Simulation summary

With PBEsol, we obtain for Ni5In2Sn in Cmmm a formation energy referenced to the Cmmm phases of Ni5In3 and Ni5Sn3 of -6.360 meV/atom. Calculations on Ni10InSn5 in Immm with HSE03 (remark: doubtful: it includes the strain energy of another functional's geometry) yield a formation energy referenced to the Cmmm phases of Ni5In3 and Ni5Sn3 of -2.690 meV/atom.